Calculated properties

We ran r2SCAN+rVV10 on the etch step (*N)2(*NH)Si(CH3) + HF(g) → (*N)2(*NH)SiF + CH4(g) (HF replacing CH3) on (0001) surface of β-Si3N4 terminated by NH2 (6.0 nm⁻²) and NH (6.0 nm⁻²) (cell area 1.50 nm²) and found that its zero-point correction to the activation barrier (from the adsorbed state) is -0.09 eV, its zero-point correction to the transition-state energy (relative to the separated reactants) is -0.03 eV, its zero-point correction to the adsorption energy before reaction is 0.06 eV and its zero-point correction to the reaction energy (from the separated reactants to the separated products) is 0.04 eV.

We ran r2SCAN+rVV10 on the reaction OH* + H2O2 → OOH* + H2O (surface group's replacement) on hydroxylated β-Ga2O3(010) with 5.8 terminal and 5.8 bridging OH/nm² (1.37 nm² supercell) and found that its zero-point correction to the activation barrier (from the adsorbed state) is -0.09 eV, its zero-point correction to the transition-state energy (relative to the separated reactants) is -0.02 eV, its zero-point correction to the adsorption energy before reaction is 0.07 eV and its zero-point correction to the reaction energy (from the separated reactants to the separated products) is -0.04 eV.

When the reaction O-GaMe2* + OH → O-GaMe(CH2)* + H2O (hydrogen abstraction by a radical; following O-H* + GaMe3 → O-GaMe2* + CH4; the grafted Ga is bonded to one O and one OH of the surface) on α-cristobalite SiO2(101) surface with 4.9 single silanol groups/nm² (cell area 1.63 nm²) is calculated with r2SCAN+rVV10 (remark: the saddle may be that of another motion), the zero-point correction to the activation barrier (from the adsorbed state) is -0.05 eV and the zero-point correction to the transition-state energy (relative to the separated reactants) is 0.04 eV.